DFT results

With r2SCAN, we obtain for an O atom (bonded to 1 Ga and 2 Zn; 2.76 Å from the defect) at interstitial H (charge +1; as a hydroxyl; nearest metals Ga at 2.3 Å, Ga at 2.3 Å, Zn at 2.5 Å, In at 2.9 Å and In at 3.0 Å) in low-density a-InGaZnO4 (ρ = 5.53 g/cm³) (remark: such values missed their lab check; a learned potential made the glass; includes a lasting rearrangement of the glass) an oxygen-17 quadrupolar coupling C_Q of 4.94 MHz and a η_Q of 0.79.